{"formula": "an extra Au atom in amorphous Pd80Si20", "case": "relaxed from the largest voids, mean over sites", "xc": "RPBE on r²SCAN geometries", "remark": "the same calculation in r2SCAN missed its lab check; a learned potential made the glass; other atoms move most in some hops; single hops understate the barrier to diffusion", "single-hop diffusion barrier, easiest hop [eV]": 0.67}
{"formula": "In interstitial in a-W64B20N16", "case": "starting positions at the largest voids, after relaxation, mean over sites", "xc": "PBEsol on r²SCAN geometries", "remark": "the same calculation in r2SCAN missed its lab check; a learned potential made the glass; other atoms move most in some hops; some hops don't start from their lowest state; single hops understate the barrier to diffusion", "single-hop diffusion barrier, easiest hop [eV]": 2.45, "solution energy at the saddle point of the lowest-barrier hop, relative to bulk In [eV]": 4.63}
{"formula": "Li interstitial in a-Ru46W28N26", "case": "starting positions at the largest voids, after relaxation, mean over sites", "xc": "RPBE on r²SCAN geometries", "remark": "the same calculation in r2SCAN missed its lab check; a learned potential made the glass; the glass settled further at some sites; single hops understate the barrier to diffusion", "single-hop diffusion barrier, easiest hop [eV]": 1.05, "solution energy at the saddle point of the lowest-barrier hop, relative to bulk Li [eV]": 0.36}
{"formula": "an extra Zn atom in amorphous Ru46W28N26", "case": "relaxed from the largest voids, mean over sites", "xc": "PBEsol on r²SCAN geometries", "remark": "the same calculation in r2SCAN missed its lab check; a learned potential made the glass; the glass settled further at some sites; single hops understate the barrier to diffusion", "single-hop diffusion barrier, easiest hop [eV]": 1.42}
{"formula": "Li interstitial in a-Ru50Ti50", "case": "starting positions at the largest voids, after relaxation, mean over sites", "xc": "r2SCAN", "remark": "this method missed its lab check; a learned potential made the glass; some hops don't start from their lowest state; single hops understate the barrier to diffusion", "single-hop diffusion barrier, easiest hop [eV]": 0.74}
{"formula": "Sb interstitial in a-Cu50Ta50", "case": "starting positions at the largest voids, after relaxation, mean over sites", "xc": "r2SCAN", "remark": "this method missed its lab check; a learned potential made the glass; single hops understate the barrier to diffusion", "single-hop diffusion barrier, easiest hop [eV]": 1.13}
{"formula": "an extra K atom in amorphous Ru72B28", "case": "relaxed from the largest voids, mean over sites", "xc": "PBEsol on r²SCAN geometries", "remark": "the same calculation in r2SCAN missed its lab check; a learned potential made the glass; other atoms move most in some hops; single hops understate the barrier to diffusion", "single-hop diffusion barrier, easiest hop [eV]": 2.49}
{"formula": "an extra Zn atom in amorphous Zr41Si11N48", "case": "relaxed from the largest voids, mean over sites", "xc": "PBEsol on r²SCAN geometries", "remark": "the same calculation in r2SCAN missed its lab check; a learned potential made the glass; the glass settled further at some sites; single hops understate the barrier to diffusion", "single-hop diffusion barrier, easiest hop [eV]": 0.87, "solution energy at the saddle point of the lowest-barrier hop, relative to bulk Zn [eV]": 1.29}